DFT results

At the DFT-PBEsol level, the band of the Si-O stretch of O bonded to Hf and Si (mixed with the Hf-O stretch of O bonded to Hf and Si; one mode per cell) at the reacting site after the step O-Hf(OMe)3* + H2S → O-Hf(OMe)2(SH)* + MeOH (earlier: Hf(OMe)4 monomer binds at O-H and loses OMe as MeOH) on low-cristobalite SiO2(101) (single-silanol coverage: 4.9 nm⁻²) (in-plane cell area of 1.6 nm²) (remark: the product may have lower forms) shows an average bond length for the stretching mode of 1.610 Å.